Ca3Ni8Cu in R3m by r²SCAN -> E_form -0.05 eV per atom
CrNi2Pt9 in P4/mmm by r²SCAN -> E_form -0.17 eV per atom
BaAuAs2 in Cmcm by r2SCAN+rVV10 -> E_form -0.77 eV per atom
CaLaPt4In2 in P-6m2 by r²SCAN -> E_form -0.92 eV per atom
KYCdSe3 in Cmcm by r2SCAN+rVV10 -> E_form -1.56 eV per atom
SrTiNiP2 in I-4m2 by r²SCAN -> E_form -1.13 eV per atom
SrCu3Si in Imma by r²SCAN -> E_form -0.20 eV per atom
Rb4TlI5 in Immm by r2SCAN+rVV10 -> E_form -1.51 eV per atom
La2ZrFe9 in R-3m by r²SCAN -> E_form 0.12 eV per atom
MgRh5In4 in P4/mmm by r²SCAN -> E_form -0.55 eV per atom
C16H16O5 in C2 by r2SCAN+rVV10 -> E_form -0.26 eV per atom
TiGeVO6 in P42nm by r2SCAN+U -> E_form -2.55 eV per atom
LaCoB in P4/nmm by r2SCAN+rVV10 -> E_form -0.37 eV per atom
SrPdP in Pmc21 by r²SCAN -> E_form -1.10 eV per atom
Ca2Pd7P4 in Pmn21 by r²SCAN -> E_form -0.82 eV per atom
ZrTiB4 in P6/mmm by r²SCAN -> E_form -1.07 eV per atom
Mg6PdCu2 in Immm by r²SCAN -> E_form -0.21 eV per atom
C22H10Cl4N2 in P-1 by r2SCAN+rVV10 -> E_form 0.06 eV per atom
Ca5Al in Cmmm by r²SCAN -> E_form -0.03 eV per atom
FePtCl6 in C2/c by r2SCAN+U+rVV10 -> E_form -0.86 eV per atom
Y5Sc4 in Fmmm by r²SCAN -> E_form 0.10 eV per atom
La2Ag2In3 in C2/m by r²SCAN -> E_form -0.47 eV per atom
Ba2CrO5 in C2/m by r²SCAN -> E_form -2.62 eV per atom
NaOsCl6 in R-3 by r2SCAN+rVV10 -> E_form -1.04 eV per atom